DFT results

crystal  symmetry  measured  functional  remark  ΔEf [eV per atom]
MgCd3Te4  Pmm2  -  DFT (PBEsol)  -  -0.49
trigonal Cu₂ScCaGe₂  P3̄m1, no. 164  -  HSE06 hybrid DFT  -  -0.61
SC16 GaAs  -  GaAs (F-43m): formation enthalpy = -17 kcal/mol (298 K)  WC  doubtful: it includes the strain energy of another functional's geometry  -0.19
tetragonal ordered BeZn₀.₅Hg₀.₅Se₂  I4̄, no. 82  -  PET-OMat-S (machine-learned potential)  -  -0.60
monoclinic ordered K₀.₅Rb₀.₅AlS₂  Pm, no. 6  -  DFT (PBEsol)  -  -1.28
tetragonal Au₅ZrP  P4/mmm, no. 123  -  r2SCAN meta-GGA  -  -0.10
In2Ga2STe2Se  Pm  -  r2SCAN+rVV10  doubtful: it includes the strain energy of another functional's geometry  -0.53
AgCuIn2  I4/mmm  -  r2SCAN-L  -  0.12
tetragonal CdPt₅  P4/mmm, no. 123  -  vdW-DF-C09  -  -0.12
tetragonal InNi₂IrB  P4/mmm, no. 123  -  OFR2  -  -0.21
Zr3GaN  Cmcm  -  r2SCAN+D3(BJ)-ATM  -  -1.22
trigonal Sn₆S₅Se  P3̄m1, no. 164  -  r2SCAN meta-GGA  -  -0.41